Simulation summary

- Mg_5 on OH-covered monoclinic HfO2(-111) (terminal OH: 2.3 nm⁻², bridging OH: 2.3 nm⁻²), lowest-energy geometry found, no chemical reaction with the support: rev-vdW-DF2 (remark: the same calculation in r2SCAN+rVV10 missed its lab check; may include a change of the surface itself) dissociation energy for loss of one atom as an isolated adatom 0.12 eV
- LaAlO3 (amorphous), reaction Al-O + H2O → Al-OH + H-O of one molecule with one Al-O bond, at a single typical bond 1.75 Å long, where the attacked aluminum has 4 Al–O bonds and the leaving oxygen has 2 O–Al and 2 O–La bonds, the reacting one at 85°, 121° and 126° to the others: PBE0-D3(BJ) on r2SCAN+rVV10 geometries (remark: a learned potential made the glass) computed band gap at Γ of the host cell before the molecule is added 6.00 eV, computed Γ-point band gap of the supercell in the pre-reaction complex 5.99 eV, computed Γ-point band gap of the cell at the transition state 5.97 eV, computed Γ–Γ gap of the periodic cell in the product configuration 6.03 eV
- pristine β-Ga2O3(010), Cl atom (in AlCl2; bonded to Al) of reacted AlCl3 (split into AlCl2 (on Ga and O) and Cl (on Ga)), adsorbed at an areal density of 0.73/nm²: r2SCAN ΔSCF on r2SCAN+rVV10 geometries (remark: its lab check passed, but had no case like this; the surface is metastable, as it has a lower form; other products may be lower) Cl 2p3/2 binding energy (referenced to the vacuum level of the adsorbate-free surface, calibrated to one measured line) 204.98 eV
- β-Si3N4(0001) with surface group densities of 6.0 nm⁻² for OH and 6.0 nm⁻² for NH, etch step (*N)SiF3 + HF(g) → *NH + SiF4(g) (HF breaking the last Si-N back bond, with a neighbouring group of the surface as the proton's relay; once the site has reacted with 2 HF), simulation box with 1.50 nm² in-plane area: r2SCAN+rVV10 (remark: not checked against measurements; a better way to the gas may need less; the surface is metastable, as it has a lower form) energy required to desorb the volatile reaction product 0.41 eV
- near-interface In_Hf in an a-HfO2/a-InGa3Zn2O8 stack, z = 1.5 Å into a-HfO2 (z = 0 at interface 1), bonding neighbors: 5 O: HISS (remark: one site in one model; the same calculation in HSE06 missed its lab check) (0/-1) charge transition level above the VBM of amorphous InGa3Zn2O8 1.11 eV
- tetragonal SrTiO3, Cr incorporated on the Ti sublattice (Cr(Ti)), charge -1, spin 3/2, about C1 symmetry, nucleus: Cr with 6 O at 1.97 to 1.99 Å, part of the defect and with the most spin: HSE06 (remark: transition-metal guests' couplings missed their lab check; some of the distortion may be the host's own; its structure isn't quite that of the measured centre; the orbital term is left out, and may be large) ⁵³Cr isotropic hyperfine parameter a 30.5 MHz, chromium-53 anisotropic hyperfine coupling T (A∥ = a_iso + 2T) -0.04 MHz
- indium gallium oxide (amorphous, 1 In per 2 Ga), In atom (bonded to 6 O at 2.14 to 2.42 Å), defect-free, melt-quenched sample 8: LAK on r2SCAN geometries (remark: such values missed their lab check, which had only other elements; a learned potential made the glass; the sign means little, as η is near 1) nuclear quadrupole interaction constant C_Q(¹¹⁵In) -168 MHz
- fourth TS on the aqueous pathway for HF2⁻-induced Sn–O bond cleavage in the Sn(OH)3–OSn(OH)3 cluster representing SnO2, no further explicit waters, etchant at 1 mol/L, a path on which the metal first binds the new group; at this point: Sn-O breaks: B3LYP-D4/C-PCM r(Sn–O_leaving) 3.414 Å, abs(ν_imag) 68 1/cm
- In-Ga-Zn oxide (amorphous, 3:2:1 metal atomic ratio), Zn atom (bonded to 4 O; 3.53 Å from the defect) at interstitial H (charge -1; as a hydroxyl; nearest metals Ga at 2.3 Å, In at 2.5 Å, Ga at 2.5 Å, In at 2.6 Å and In at 2.9 Å): r2SCAN (remark: not checked against measurements; a learned potential made the glass; metals trap two of the electrons, and in HSE06 such forms are almost never as stable as charge +1; includes a lasting rearrangement of the glass; without the cell's charged background, about 0.2 eV higher per unit of positive charge; with the core hole its sign may differ) initial-state ΔBE(Zn 1s) vs. the Zn mean in the defect-free film 0.20 eV, Zn 1s BE shift (initial state only, same atom, defective minus pristine) -0.02 eV
- fluorinated ZnO(10-10) (wurtzite) with F at 11.9 per nm², surface O atom (bonded to 4 Zn; 1.5 Å below the adsorbate-free surface's top heavy atom) beside reacted SiHCl3 (split into Cl2HSi (on O) and Cl (on Zn)), adsorbed at an areal density of 0.75/nm²: r2SCAN on r2SCAN+rVV10 geometries (remark: the surface is metastable, as it has a lower form; other products may be lower) atoms-in-molecules (AIM) charge on O in the ground state -1.25 e, Bader atomic charge q(O) in the core-hole final state, hole charge counted -0.79 e
- V2AlC (No. 194), migration of the B interstitial, in the (001) plane, along the fastest direction, B2H6 and H2 at 1 bar each, hypothetical dilute solid solution with no compound phases: r2SCAN + harmonic transition-state theory (remark: not checked against measurements) base-10 logarithm of the permeability in atoms per meter per second at 100 °C -6.9, base-10 logarithm of the permeability in atoms per meter per second at 400 °C 8.4, base-10 logarithm of the permeability in atoms per meter per second at 800 °C 15.6
- gallium zinc oxide (amorphous, 1 Ga per 1 Zn), O atom (bonded to 2 Ga and 1 Zn; 3.20 Å from the defect) at an O vacancy holding one H (charge -1; as H on metal; the missing O was bonded to 2 Ga and 1 Zn; nearest metals Ga at 1.7 Å, Ga at 2.0 Å, Zn at 2.2 Å, Ga at 3.6 Å and Ga at 3.6 Å): r2SCAN (remark: such values missed their lab check; a learned potential made the glass; metals trap two of the electrons) C_Q (e²qQ/h) of ¹⁷O 5.91 MHz, ηQ 0.41
- slab model of the monoclinic ZrO2 (111) surface (P21/c, free-standing, 6 cation layers), 2 substitutional La (Zr site, central layers) and 1 V_O per 49 Å² supercell, clean slab: one-shot HSE06 on r2SCAN+rVV10 orbitals and geometries (remark: not checked against measurements; the k-mesh can miss a band edge) ionisation potential referenced to the higher of the two faces' vacuum levels 7.84 eV, E_vac − E_VBM at the surface with the lower E_vac 7.38 eV, electron affinity χ on the side with the higher vacuum level 2.89 eV, electron affinity (EA) on the lower-vacuum-level side 2.43 eV, computed bandgap energy (counting any surface states) 4.95 eV
- zircon (ZrSiO4), Rh incorporated on the Zr sublattice (Rh(Zr)): r2SCAN with HSE06 band edges (remark: a further charge may be stable; the carriers may be the host's own; a charge may not be stable) lowest stable charge state -4 e
- Si, pair made of the Cr interstitial and substitutional Zn (Cr(i)–Zn(Si)), charge 0, spin 2, about Cs symmetry, nucleus: Zn with 4 Si at 2.28 to 2.53 Å and 1 Cr at 2.45 Å, part of the defect, 2.45 Å from the atom with the most spin: PBEsol on HSE06 geometries ⁶⁷Zn quadrupolar coupling constant CQ -39.6 MHz, spin density integrated over the atom's Voronoi cell 0.004 electrons
- GaN, pair made of Sc incorporated on the Ga sublattice and As incorporated on the N sublattice (Sc(Ga)–As(N)), charge +2, spin 1, about Cs symmetry, nucleus: Ga with 4 N at 1.92 to 1.97 Å, 5.01 Å from the atom with the most spin, mean of 2 alike: PBEsol on HSE06 geometries CQ(⁶⁹Ga) 10.9 MHz, spin density integrated over the atom's Voronoi cell 0.007 electrons
- (100)-oriented MgO with a clean surface, ligand transfer O* + SOF2 → O-SOF* + F*, which hands F to a top Mg atom (originally bonded to 5 O), periodic surface cell, 1.41 nm² in area: r2SCAN+rVV10 (remark: not checked against measurements; a halogen has also taken the site of a surface O; its electronic state is in doubt; other bonds change too) energy of reaction, separated reactants to product -1.19 eV
- hydroxylated monoclinic ZrO2(-111) with 2.3 terminal OH, 2.3 bridging OH and 2.3 H2O per nm², reaction O-H* + Ti(OiPr)4 → O-Ti(OiPr)3* + iPrOH (first ligand exchange), slab model with a 1.33 nm² lateral cell: ωB97M-V//r2SCAN+rVV10 (remark: r2SCAN+rVV10 missed its lab check on barriers) transition-state energy relative to the adsorbed state 0.91 eV, ETS relative to separated reactants -1.84 eV, Eb,rev referenced to the adsorbed products 0.14 eV
- α-cristobalite SiO2(101) with a single-silanol surface concentration of 4.9 × 10¹⁴ cm⁻², reaction O-TaCl4* + H2 → O-TaHCl3* + HCl (co-reactant's ligand exchange; following O-H* + TaCl5 → O-TaCl4* + HCl; the grafted Ta is bonded to one O and one OH of the surface), simulation box cross-sectional area: 1.63 nm2: HSE06-D3(BJ)//r2SCAN+rVV10 with a ωB97M-V cluster correction (remark: not checked against measurements) E_ads before reaction (negative = bound) -0.10 eV, reaction energy with reactants and products at infinite separation 1.23 eV, reaction energy from isolated reactants to adsorbed products (before desorption) 0.95 eV, energy change on desorption of the product molecule (adsorbed → gas) 0.29 eV
- O2* on C2H5-precovered Ru(0001), 4.9 C2H5 nm⁻², slab area 1.02 × 10⁻¹⁴ cm² per cell: RPBE//rev-vdW-DF2 (remark: the same calculation in rev-vdW-DF2 missed its lab check on clean surfaces; an adsorbed state may be short-lived; the layer has a lower arrangement that the search missed; the search may have missed a lower arrangement of the layer) adsorption energy, with more negative values meaning stronger binding -0.06 eV
- amorphous In-Ga oxide (In:Ga = 1:1), In atom (bonded to 5 O; 3.63 Å from the defect) at interstitial H (charge +1; as a hydroxyl; nearest metals Ga at 2.4 Å, In at 2.6 Å, In at 2.6 Å, In at 2.7 Å and In at 2.9 Å): r2SCAN (remark: such values missed their lab check, which had only other elements; a learned potential made the glass) nuclear quadrupole interaction constant C_Q(¹¹⁵In) -166 MHz, ηQ 0.39
- fragmentation of the vapor-phase tetrahydrofuran complex NbCl5(C4H8O) on electron capture into Cl⁻ and NbCl4(C4H8O), thf: tetrahydrofuran: B2GP-PLYP-D3(BJ)//ωB97X-D3(BJ) (remark: not checked against measurements) thermodynamic threshold (T = 0 K) -0.48 eV
- zero-bias MIM junction of FE Hf0.5Zr0.5O2(001) (Pca2_1) with Mo(110) on both sides, 8 cation planes, ordered alloy film, bcc Mo strained in-plane to the film, monodomain with abrupt interfaces, P from cubic fluorite, top electrode's first atomic layer swapped entirely for Al, up-polarized (toward the top interface): LDA on r2SCAN+rVV10 geometries (remark: not checked against measurements) change of the top interface's conduction-band barrier relative to the unmodified interface -0.82 eV
- RuAl (No. 221), random substitution of ruthenium by indium, 11.8 defects per 100 lattice sites, i.e. 24% of the Ru sublattice, static lattice, directionally averaged: r2SCAN + Kubo-Greenwood on PBEsol geometries residual resistivity ρ0 115 μΩ-cm, ρ_res/c (c = defect concentration) 9.8 μΩ cm per % of sites